## TiRuAuSn in I4̄m2
PET-OMAD-S (machine-learned potential) results
remark: without LO-TO splitting
highest Γ-point phonon frequency: 241 cm^-1

## KAuS in Cmcm
DFT-PBEsol results
remark: without LO-TO splitting
highest Γ-point phonon frequency: 332 cm^-1

## Ga₂TeS in R3m
DFT-PBEsol results
remark: without LO-TO splitting
highest Γ-point phonon frequency: 198 cm^-1

## SnPb₃Ge₄ in P3m1
DFT-r2SCAN results
remark: without LO-TO splitting
highest Γ-point phonon frequency: 245 cm^-1